DFT-LDA gives Ag incorporated on the Pt sublattice (AgPt) in 1T-platinum ditelluride (1 in 9) (remark: doubtful: it includes the strain energy of another functional's geometry) a substitutional energy of 1.2 eV.
GGA-PBEsol gives BaGe7As3P9 [P1] an E_mix (ref. BaGe7P12 and BaGe7As12, both R-3) of 7.196 meV/atom.
r2SCAN+SOC gives the (100) face of CaLaZn [I4mm] (9.0 Å film) (remark: doubtful: it includes the strain energy of another functional's geometry) a γ_surf of 0.9 J/m^2.
vdW-DF-C09 predicts that the (110) face of monoclinic V6C5 [C2/m] (12.5 Å film) has a WF of 3.2 eV.
r²SCAN gives Rb2PdSe2 [Immm] an average volume per atom of 30 Å^3/atom.
HSE predicts that the (10-10) surface of SrPt3Si2 [P63/mmc] (7.2 Å film) has a WF of 4.4 eV.
GGA-PBEsol predicts that the (10-11) surface of Sc4Ir2Pt [R-3m] (11.5 Å film) has a density of states within about 0.2 eV of the Fermi energy of 0.733 states/eV per atom.
HSE predicts that a (110)-oriented slab of Ta2AuAl (about 8 Å thick) has a WF of 4.5 eV.
r2SCAN+rVV10 predicts that Cu incorporated on the Ge sublattice (CuGe) in hafnium germanate [I41/a] (1 in 4) (remark: doubtful: it includes the strain energy of another functional's geometry) has a substitutional energy of 6.4 eV.
TM gives Au substituting for Ti in TiPt8 [I4/mmm] (20% Au) a density of states within about 0.4 eV of the Fermi energy of 0.956 states/eV per atom.
BEEF-vdW predicts that the (11-20) face of Zr2TiN [P63/mmc] (7.9 Å film) (remark: doubtful: it includes the strain energy of another functional's geometry) has a γ_surf of 1.9 J/m^2.
LAK gives Ni incorporated on the Cu sublattice (NiCu) in NbCo2Cu [Fm-3m] (1 in 8) a density of states within about 0.4 eV of the Fermi energy of 0.561 states/eV per atom.
MACE-MPA-0 (machine-learned potential) predicts that Ru16SiGe [C2/m] has a v_t (polycrystal) of 3.350 km/s and a θ_D^el of 461.9 K.
r²SCAN gives Cs incorporated on the Ba sublattice (CsBa) in NaBa3RuO6 [R-3c] (1 in 12) (remark: not the ground state) a total magnetization of the cell of 11 Bohr magnetons and a maximum spin magnetic moment on a single atom of 1.655 Bohr magnetons.
rVV10 predicts that Sc incorporated on the W sublattice (ScW) (next to 6 Se) in W3MoSe3Te5 [P3m1] (1 in 9) has a substitutional energy of -1.9 eV.
MACE-MPA-0 (machine-learned potential) gives LaRuAsO [P4/nmm] an average volume per atom of 18 Å^3/atom.
SOGGA predicts that a sheet of CuB2C8N8 [C2/m] (2 layers) has a total magnetic moment per atom of 0.1 μB per atom.
r2SCAN+rVV10 gives W2Cr2CN3 [P-6m2] a heat of formation of -0.3 eV atom⁻¹.
r²SCAN predicts that the (110) surface of Pb2CdSeTe2 [C2/m] (4.2 Å film) has an E_vac − E_VBM of 5.0 eV.
GGA-PBEsol predicts that Hf5Se4 [I4/m] has an average volume per atom of 21 Å^3/atom.
PET-OMAD-S+D3(BJ) (machine-learned potential) predicts that AgAl2In3Se8 [P-4] has a G_Hill of 20.26 GPa, a Young's modulus E in the Hill approximation of 52.80 GPa, a highest Γ-point phonon frequency of the simulation cell of 391.3 cm^-1, an E_mix (ref. AgIn5Se8 and AgAl5Se8, both P-42m) of -4.808 meV/atom, a Poisson's ratio (Voigt–Reuss–Hill average) of 0.303 and a polycrystalline longitudinal elastic wave velocity v_l of 3.628 km/s.
GGA-PBEsol predicts that Zr10Ga6C [P-31m] has a density of states within about 0.4 eV of the Fermi energy of 0.850 states/eV per atom, a G_Hill of 64.18 GPa, a Young's modulus E in the Hill approximation of 163.3 GPa, an elastic stiffness coefficient c11 of 229.5 GPa, an elastic stiffness coefficient c12 of 95.65 GPa and an elastic stiffness coefficient c13 of 74.28 GPa.
r2SCAN+rVV10 gives Mo substituting for Ga in hexagonal InGaO3 [P63/mmc] (1 in 6) (remark: doubtful: the moment doesn't fit the electron count, so bands are partly filled on this k-mesh) a total magnetization of the cell of 2.875 Bohr magnetons and a maximum spin magnetic moment on a single atom of 1.620 Bohr magnetons.
vdW-DF-cx predicts that ScInCr2O8 [P-3m1] has an orientationally averaged effective hole mass (harmonic average) of 2.311 mₑ.
r²SCAN gives the (001) face of SrNbO3 [Pnma] (8.5 Å film) a density of states within about 0.2 eV of the Fermi energy of 0.407 states/eV per atom.
vdW-DF-cx gives the (110) face of Sr5N2Se2 [C2/m] (9.2 Å film) (remark: doubtful: it includes the strain energy of another functional's geometry) a γ_surf of 0.8 J/m^2.
r²SCAN predicts that Ta incorporated on the Pt sublattice (TaPt) in PtTe [R-3m] (1 in 14) has a density of states within about 0.4 eV of the Fermi energy of 0.436 states/eV per atom.
r²SCAN gives the (11-20) face of NaAcTe2 [R-3m] (7.1 Å film) a γ_surf of 0.7 J/m^2.
r²SCAN gives the (100) surface of Hg3ZnTe4 [I-42m] (9.6 Å film) a ⟨d_NN⟩ of 2.829 Å, a slab thickness between the outermost nuclei of 10.24 Å and a minimum atomic pair distance r_min of 2.661 Å.
MACE-MPA-0 (machine-learned potential) predicts that YLu3Ni16Cd4 [P-43m] has an average volume per atom of 14 Å^3/atom.
r2SCAN+rVV10 gives Hf4FePt [P4/mcc] an average volume per atom of 19 Å^3/atom.
GGA-PBEsol gives Br substituting for Sb in AlSb [F-43m] (1 in 16) (remark: doubtful: the moment doesn't fit the electron count, so bands are partly filled on this k-mesh) a calculated largest energy gap near the Fermi level of 0.642 eV and a calculated energy separation between the highest filled and lowest empty states of 0.000 eV. When undoped AlSb (zincblende, F-43m) is measured, the band gap is 1.63 eV.